DFT results

PBE gives PbAl₂HfO₆ (lead aluminum hafnium oxide) (space group No. 44) (-2% biaxial strain in the (010) plane) a hole mass (harmonic mean over directions) of 1.371 m_e, an energy relative to the unstrained cell of 8.355 meV/atom and a mean in-plane stress, positive in tension of -6.059 GPa.
r2SCAN+rVV10 predicts that InAlO3 (space group R3c) has a hole mass (harmonic mean over directions) of 2.780 m_e.
r2SCAN gives ordered Sc₀.₅Al₀.₅N (space group No. 156) (remark: doubtful) a hole mass (harmonic mean over directions) of 7.609 m_e.
mBJ gives InGaBN₃ (space group No. 156) a hole mass (harmonic mean over directions) of 0.577 m_e.
PBEsol gives LiBiPb₂O₆ (lithium bismuth lead oxide) (space group No. 146) a hole mass (harmonic mean over directions) of 1.907 m_e.
PBEsol predicts that Ge₅Si₇ (space group No. 8) (remark: doubtful: the gap is so narrow that the bands may be inverted) has a hole mass (harmonic mean over directions) of 0.163 m_e.
PBE predicts that rutile titania (+1.5% biaxial strain in the (001) plane, other dimensions held) has a hole mass (harmonic mean over directions) of 5.195 m_e, an energy relative to the unstrained cell of 6.090 meV/atom and a mean in-plane stress, positive in tension of 5.813 GPa. Experimentally, unstrained TiO2 (anatase, I41/amd) has a hole mass of 0.8 m_e (298 K).
PBE gives SnSi₅Ge₆ (space group No. 5) a hole mass (harmonic mean over directions) of 0.101 m_e.
r2SCAN gives Hg₂Zn₅SeTe₆ (space group No. 44) a hole mass (harmonic mean over directions) of 0.367 m_e.
vdW-DF-C09 predicts that BaLaBiCl8 (space group C2) (+1% uniaxial strain along [010]) has a hole mass (harmonic mean over directions) of 1.645 m_e.
r2SCAN predicts that Pb₃ZrTi₂O₉ (lead zirconium titanium oxide) (space group No. 25) (remark: doubtful) has a hole mass (harmonic mean over directions) of 0.546 m_e.
PBEsol predicts that ordered AlP₀.₈₇₅As₀.₁₂₅ (space group No. 25) (+2% uniaxial strain along [010]) has a hole mass (harmonic mean over directions) of 0.330 m_e, an energy relative to the unstrained cell of 2.975 meV/atom and a uniaxial stress, positive in tension of 2.303 GPa.
PBE+D3(BJ) gives 2H-WSSe (space group No. 186) (+2% biaxial strain in the (0001) plane) a hole mass (harmonic mean over directions) of 0.640 m_e, an energy relative to the unstrained cell of 11.85 meV/atom and a mean in-plane stress, positive in tension of 4.949 GPa.
LDA predicts that ScGaAl2N4 (space group Pm) (+1.6% biaxial strain in the (001) plane) has a hole mass (harmonic mean over directions) of 3.082 m_e, an energy relative to the unstrained cell of 5.331 meV/atom and a mean in-plane stress, positive in tension of 4.970 GPa.
mBJ gives CuCrO₂ (cuprous chromite) (space group No. 12) (+1% biaxial strain in the (001) plane) (remark: doubtful) a hole mass (harmonic mean over directions) of 1.511 m_e.
vdW-DF gives In2Ga3N5 (space group C2) a hole mass (harmonic mean over directions) of 0.147 m_e.
PBE predicts that MgGeO₂ (space group No. 6) has a hole mass (harmonic mean over directions) of 2.426 m_e.
PBEsol gives AlGaScInO₆ (space group No. 146) (+1.5% uniaxial strain along [0001], other dimensions held) (remark: doubtful) a hole mass (harmonic mean over directions) of 3.304 m_e.
GLLB-SC predicts that Ga₂AlAs₃ (gallium aluminum arsenide) (space group No. 44) (+1.5% biaxial strain in the (001) plane) has a hole mass (harmonic mean over directions) of 0.155 m_e.
PBE+D3(BJ) predicts that Mo₄SSe₅Te₂ (space group No. 156) (-0.8% biaxial strain in the (0001) plane) has a hole mass (harmonic mean over directions) of 1.105 m_e, an energy relative to the unstrained cell of 1.932 meV/atom and a mean in-plane stress, positive in tension of -1.733 GPa.
PBE+D3(BJ) predicts that H₂CdGeO₄ (space group No. 6) (-2% biaxial strain in the (001) plane) has a hole mass (harmonic mean over directions) of 1.484 m_e.
GLLB-SC predicts that Ga₃P₂As (space group No. 156) (-0.8% biaxial strain in the (0001) plane) has a hole mass (harmonic mean over directions) of 0.206 m_e.
PBE+D3(BJ) gives ordered InSe₀.₅S₀.₅ (space group No. 160) a hole mass (harmonic mean over directions) of 0.170 m_e, a shear modulus (Hill average) of 15.59 GPa, a Young's modulus (Hill average) of 39.56 GPa, an elastic constant C11 of 69.02 GPa and an elastic constant C12 of 22.47 GPa.
PBEsol predicts that FeAsS (space group P21/c) (remark: doubtful) has a hole mass (harmonic mean over directions) of 1.677 m_e.
r2SCAN predicts that NaTaO3 (space group Pnma) has a hole mass (harmonic mean over directions) of 2.081 m_e.
r2SCAN gives ordered Ge₀.₅Si₀.₅O₂ (space group No. 113) a hole mass (harmonic mean over directions) of 1.287 m_e.
GLLB-SC predicts that SnGeSi₂O₈ (space group No. 143) (+1.6% biaxial strain in the (0001) plane) has a hole mass (harmonic mean over directions) of 3.894 m_e.
LDA gives LiPb2LaTi4O12 (space group I4/mmm) (remark: doubtful) a hole mass (harmonic mean over directions) of 1.245 m_e.
r2SCAN+D4 gives cristobalite-type boron phosphate (+1% uniaxial strain along [100]) (remark: doubtful) a hole mass (harmonic mean over directions) of 3.638 m_e.
PBE predicts that RbAlO₂ (rubidium aluminate) (space group No. 227) (remark: doubtful) has a hole mass (harmonic mean over directions) of 1.797 m_e.
r2SCAN gives a two-dimensional crystal of MoSe₂ (molybdenum diselenide) (+0.75% biaxial strain in its plane) a hole mass (harmonic mean over directions) of 0.574 m_e, an energy relative to the unstrained cell of 1.442 meV/atom and a mean in-plane stress, positive in tension of 1.069 N/m.
PBE gives RuIn₃ intermetallic (space group No. 136) (+1.5% uniaxial strain along [110]) (remark: doubtful: the gap is so narrow that the bands may be inverted) a hole mass (harmonic mean over directions) of 0.255 m_e.